Computed values

At the r2SCAN meta-GGA level, Li₈WSe₃O₁₆ (P2) (remark: doubtful) shows a direction-averaged hole mass m_h (harmonic mean) of 4.126 m₀.
According to TASK, O (Cmme) (remark: doubtful) has a direction-averaged hole mass m_h (harmonic mean) of 2.491 m₀.
At the r²SCAN+D3(BJ) level, Zr3PtS8 (P-3m1) shows a direction-averaged hole mass m_h (harmonic mean) of 1.214 m₀.
At the DFT (PBEsol) level, magnesium germanium nitride (R3̄m) (remark: doubtful: the gap is so narrow that the bands may be inverted) shows a direction-averaged hole mass m_h (harmonic mean) of 0.980 m₀.
According to r²SCAN+D3(BJ), ZrTi₄O₁₀ (P3̄m1) has a direction-averaged hole mass m_h (harmonic mean) of 2.809 m₀.
At the mTASK level, Hg3ZnSe3Te (Pmm2) (remark: doubtful: the gap is so narrow that the bands may be inverted) shows a direction-averaged hole mass m_h (harmonic mean) of 0.063 m₀.
According to r2SCAN meta-GGA, LuAgO₂ (P6₃/mmc) (remark: doubtful) has a direction-averaged hole mass m_h (harmonic mean) of 1.374 m₀.
According to DFT (PBEsol), ZrTiO4 (P-421m) has a direction-averaged hole mass m_h (harmonic mean) of 2.387 m₀.
According to rVV10, C2H18CdN2O12S2 (P-1) (+1.6% biaxial strain in the (001) plane) (remark: doubtful: the cell isn't fully relaxed) has a direction-averaged hole mass m_h (harmonic mean) of 4.443 m₀, an energy relative to the unstrained structure of 0.989 meV atom⁻¹ and an avg. in-plane stress (+ = tension) of 1.109 GPa.
At the SCAN level, GaBN2 (P3m1) (+2% biaxial strain in the (0001) plane, other dimensions held) shows a direction-averaged hole mass m_h (harmonic mean) of 0.625 m₀, an energy relative to the unstrained structure of 11.34 meV atom⁻¹ and an avg. in-plane stress (+ = tension) of 10.37 GPa.
According to r2SCAN meta-GGA, Sr₂CaPBi (P4/mmm) has a direction-averaged hole mass m_h (harmonic mean) of 0.130 m₀.
According to LDA+SOC, Kr (Fm-3m) (remark: doubtful) has a direction-averaged hole mass m_h (harmonic mean) of 2.422 m₀.
According to r2SCAN meta-GGA, CsRb3Gd4S8 (R-3m) has a direction-averaged hole mass m_h (harmonic mean) of 0.549 m₀, a shear modulus (VRH average) of 27.00 GPa, a Hill-averaged Young's modulus of 67.34 GPa, a stiffness matrix element C11 of 86.25 GPa, a stiffness matrix element C12 of 24.03 GPa and a stiffness matrix element C13 of 24.83 GPa.
At the r2SCAN meta-GGA level, MgGaAlSe3Te (P1) (remark: doubtful) shows a direction-averaged hole mass m_h (harmonic mean) of 0.493 m₀.
At the DFT-LDA level, PtSeO4 (Cmcm) (at 2.5 GPa) shows a direction-averaged hole mass m_h (harmonic mean) of 1.766 m₀.
According to SCAN+rVV10, SrCdCr₂O₈ (I4̄m2) (remark: doubtful) has a direction-averaged hole mass m_h (harmonic mean) of 5.485 m₀.
According to TASK, NaBaLaBr₆ (P3) ((0001) biaxial strain, ε_∥ = +1%, ε_⊥ = 0) (remark: doubtful) has a direction-averaged hole mass m_h (harmonic mean) of 2.102 m₀.
According to r²SCAN+D3(BJ)-ATM, Ge2H4O2SSe (Pc) (at 3 GPa) has a direction-averaged hole mass m_h (harmonic mean) of 1.030 m₀.
At the EV93 level, CH4N2Se (Pmc21) (remark: doubtful) shows a direction-averaged hole mass m_h (harmonic mean) of 1.319 m₀.
According to DFT (PBEsol), strontium hafnate (Cmcm) (-2% strain applied along the [100] axis) has a direction-averaged hole mass m_h (harmonic mean) of 2.333 m₀, an energy relative to the unstrained structure of 2.212 meV atom⁻¹ and a σ (uniaxial, tension positive) of -1.609 GPa.
According to DFT-LDA, C₉H₃BCl₄F₂N₂ (P1̄) (under 3 GPa) has a direction-averaged hole mass m_h (harmonic mean) of 1.974 m₀.
At the r²SCAN+D3(BJ) level, C₁₀H₂I₂O₂S₂ (P2₁/c) (remark: doubtful) shows a direction-averaged hole mass m_h (harmonic mean) of 1.440 m₀.
At the DFT (PBEsol) level, Cd₂Be₃S₃Se₂ (Imm2) (remark: doubtful) shows a direction-averaged hole mass m_h (harmonic mean) of 0.408 m₀.
At the r2SCAN meta-GGA level, cubic perovskite barium zirconate ((110) biaxial strain, ε = -2%) shows a direction-averaged hole mass m_h (harmonic mean) of 1.292 m₀, an energy relative to the unstrained structure of 12.72 meV atom⁻¹ and an avg. in-plane stress (+ = tension) of -7.083 GPa.